Calculated properties

A surface Zr atom (bonded to 6 O, and to O of the adsorbate; 1.1 Å below the adsorbate-free surface's top heavy atom) beside reacted SOCl2 (split into ClOS (on O and Zr) and Cl (on Zr)) on bare monoclinic ZrO2(-111) (coverage 0.75 per nm²) was studied in HSE06 ΔSCF on r2SCAN+rVV10 geometries (remark: its lab check passed, but had no case like this; other products may be lower; less sure for a transition metal in a compound), where its EB(Zr 3d5/2) − EB(substrate Zr 3d5/2) equals 0.22 eV.